Within r2SCAN meta-GGA, a neutral C vacancy in HfTiC2 in R-3m (28-atom cell, from the pure elements) is found to have an E_f of 1.3 eV.
Within revPBE, a neutral Ti vacancy in ZrTi2N3 in P-3m1 (24-atom cell, from the pure elements) (remark: doubtful: it includes the strain energy of another functional's geometry) is found to have an E_f of 3.5 eV.
Within PET-OMAD-S (machine-learned potential), a neutral N vacancy (next to 6 Sc) in YSc5N6 in C2/m (36-atom cell, from the pure elements) is found to have an E_f of 3.8 eV.
A neutral Si vacancy defect (site 2 of 5) in SnSi5C6 in P3m1 (vs. pure elements, 48 atoms/cell) was studied in DFT (PBEsol), where its E_f equals 7.2 eV.
Within r2SCAN meta-GGA, a neutral In-on-Sb antisite defect in ordered In0.5Ga0.5P0.5Sb0.5 in P2221 (vs. pure elements, 32 atoms/cell) (remark: doubtful) is found to have an E_f of 1.4 eV.
Neutral O at an interstitial site in CaCl2 (calcium chloride) in Fm-3m (chlorine-rich, 24 atoms/cell) was studied in MACE-MPA-0+D3(BJ) (machine-learned potential), where its E_f equals 0.5 eV.
A neutral Y vacancy defect (site 3 of 3) in Y3Sc4InN8 in Pm (vs. pure elements, 32 atoms/cell) was studied in MACE-MPA-0 (machine-learned potential), where its E_f equals 7.1 eV.
A neutral Al vacancy defect (next to 1 As and 3 P) in GaAl2PAs2 in P3m1 (vs. pure elements, 24 atoms/cell) was studied in r2SCAN+D3(BJ) (remark: doubtful: it includes the strain energy of another functional's geometry), where its E_f equals 5.1 eV.
A neutral Hf vacancy defect (next to 2 Hf, 10 Si and 2 Ta) in Hf3TaSi8 in C222 (vs. pure elements, 24 atoms/cell) was studied in LAK (remark: doubtful: it includes the strain energy of another functional's geometry), where its E_f equals 4.1 eV.
Within PET-OMat-S+D3(BJ) (machine-learned potential), a neutral S-on-Se antisite defect in ordered MgS0.5Se0.5 in P-4m2 (vs. pure elements, 32 atoms/cell) is found to have an E_f of -0.6 eV.
Within DFT (PBEsol), a neutral N vacancy defect in Ge3N4 (germanium nitride) in I-43d (nitrogen-rich, 28 atoms/cell) (remark: doubtful) is found to have an E_f of 2.6 eV.
Within PET-OMat-S+D3(BJ) (machine-learned potential), a neutral Al vacancy (next to 1 Al and 3 Te) in Al2TeSe in R3m (28-atom cell, from the pure elements) is found to have an E_f of 1.5 eV.